Computed values

Q: What does DFT-LDA give for CsInI2 (space group R-3m)?
A: The electron effective mass m* is 0.39 m_0.

Q: What does r²SCAN+D3(BJ)-ATM give for RbCuSe (space group I4/mmm)?
A: The electron effective mass m* is 0.52 m_0.